We ran MACE-MPA-0 (machine-learned potential) on ordered PbS0.5Se0.5 [Cm, no. 8] and found that its formation enthalpy is -0.56 eV per atom.

We ran MS0 on Cd6NiPtAu4 [I4/mmm, no. 139] (remark: doubtful: it includes the strain energy of another functional's geometry) and found that its formation enthalpy is -0.14 eV per atom.

We ran MACE-MPA-0 (machine-learned potential) on Nb2Au [P4/nmm, no. 129] and found that its formation enthalpy is -0.12 eV per atom.

When La2PtN2 [I4/mmm, no. 139] is calculated with r2SCAN+rVV10+SOC, the formation enthalpy is -1.47 eV per atom.

When Hf2ZrRhAu2Al3 [Amm2, no. 38] is calculated with DFT (r2SCAN), the formation enthalpy is -0.80 eV per atom.

When LaPtAuAl5 [Imm2] is calculated with DFT (PBEsol), the formation enthalpy is -0.72 eV per atom.

We ran DFT (r2SCAN) on La3Au4Sn2 [C2/m] and found that its formation enthalpy is -0.92 eV per atom.

When ordered Mg0.25Zn0.75O [Pmmm, no. 47] is calculated with AM05, the formation enthalpy is -1.73 eV per atom.

When LuY2Co9 [R-3m, no. 166] is calculated with DFT (PBEsol), the formation enthalpy is -0.17 eV per atom.

We ran r2SCAN+rVV10+SOC on Fr2PdH6 [Fm-3m, no. 225] (remark: doubtful: it includes the strain energy of another functional's geometry) and found that its formation enthalpy is -0.26 eV per atom.

We ran PBEsol+D3(BJ) on ordered Cd0.625Hg0.375Te [P-4, no. 81] (remark: doubtful: it includes the strain energy of another functional's geometry) and found that its formation enthalpy is -0.18 eV per atom.

When CsLiZrF6 [P312, no. 149] is calculated with DFT-LDA (remark: doubtful: it includes the strain energy of another functional's geometry), the formation enthalpy is -3.69 eV per atom.

When ordered Na2Cd0.5Hg0.5SnSe4 [P-42m, no. 111] is calculated with DFT (PBEsol), the formation enthalpy is -0.66 eV per atom.

When BiSF [P3m1, no. 156] is calculated with r2SCAN+rVV10 (remark: doubtful: it includes the strain energy of another functional's geometry), the formation enthalpy is -1.42 eV per atom.

We ran TM on La3GaC [C2/m] (remark: doubtful: it includes the strain energy of another functional's geometry) and found that its formation enthalpy is -0.32 eV per atom.

We ran DFT (r2SCAN) on ordered InP0.5As0.5 [P4/mmm, no. 123] and found that its formation enthalpy is -0.12 eV per atom.

We ran PET-OMAD-S (machine-learned potential) on chalcopyrite MgSiAs2 [I-42d] and found that its formation enthalpy is -0.28 eV per atom.

We ran OFR2 on Pd6In3Sn5 [Cm, no. 8] (remark: doubtful: it includes the strain energy of another functional's geometry) and found that its formation enthalpy is -0.44 eV per atom.

When MgAg3In3 [R-3, no. 148] is calculated with optPBE-vdW (remark: doubtful: it includes the strain energy of another functional's geometry), the formation enthalpy is -0.03 eV per atom.

When La2Ni2Sn [P4/mbm, no. 127] is calculated with DFT (r2SCAN), the formation enthalpy is -0.51 eV per atom.

We ran DFT (PBEsol) on ordered In0.8Al0.2P0.6Sb0.2As0.2 [Cm, no. 8] and found that its formation enthalpy is -0.20 eV per atom.

We ran hybrid DFT (HSE06) on YNiAl2 [Cmmm, no. 65] (remark: doubtful: it includes the strain energy of another functional's geometry) and found that its formation enthalpy is -0.65 eV per atom.

We ran rVV10 on an ultrathin sheet of CoSb2F12 [P-1, no. 2] (1 layer) and found that its formation enthalpy is -2.19 eV per atom.

We ran r2SCAN+SOC on Zr2PtSi2 [Immm, no. 71] (remark: doubtful: it includes the strain energy of another functional's geometry) and found that its formation enthalpy is -1.10 eV per atom.